Calculated properties

## hydrogen-terminated Si(110) surface, reaction H* + H* → H2(g) (recombinative desorption) at two top atoms that surface each other across a trough (Si-H and Si-H), 1.25 nm² supercell
transition-state theory on r2SCAN+rVV10 results
remark: this method missed its lab check on barriers
log10(k/s⁻¹) at 400 °C: -3.0
log10(k/s⁻¹) at 600 °C: 1.1
log10(k/s⁻¹) at 800 °C: 3.6
log10(k/s⁻¹) at 1000 °C: 5.4

## α-cristobalite SiO2(101) with single silanols (one OH per surface Si) at 4.9 per nm², reaction Ge-O-H* + Hf(NMe2)4 → Ge-O-Hf(NMe2)3* + HNMe2 (next cycle's ligand exchange; following O-H* + GeCl4 → O-GeCl3* + HCl and then O-GeCl3* + H2O → O-GeCl2(OH)* + HCl and then O-GeCl2(OH)* + H2O → O-GeCl(OH)2* + HCl and then O-GeCl(OH)2* + H2O → O-Ge(OH)3* + HCl; the grafted Ge is bonded to one O of the surface), 1.63 nm² supercell
transition-state theory on HSE06-D3(BJ)//r2SCAN+rVV10 results
remark: r2SCAN+rVV10 missed its lab check on barriers; a barrierless path may exist; a lower path may exist
log10 of the rate coefficient in s⁻¹ for crossing the barrier out of the adsorbed state at 100 °C: 10.5
log10 of the rate coefficient in s⁻¹ for crossing the barrier out of the adsorbed state at 200 °C: 11.1
log10 of the rate coefficient in s⁻¹ for crossing the barrier out of the adsorbed state at 300 °C: 11.5
log10 of the rate coefficient in s⁻¹ for crossing the barrier out of the adsorbed state at 400 °C: 11.8

## unpassivated, adsorbate-free Si(001) surface, 2×1, reaction SbH3(g) → SbH2* + H* (dissociative adsorption; SbH2 goes to the Si atom and H to the Ge atom) at the two atoms of one dimer (bare Si and bare Ge), 2.36 nm² supercell
transition-state theory on rev-vdW-DF2//r2SCAN+rVV10 results
remark: r2SCAN+rVV10 missed its lab check on barriers; a lower path may exist
log10 of the rate coefficient in s⁻¹ for crossing the barrier out of the adsorbed state at 800 °C: 9.7
log10 of the rate coefficient in s⁻¹ for crossing the barrier out of the adsorbed state at 1000 °C: 10.1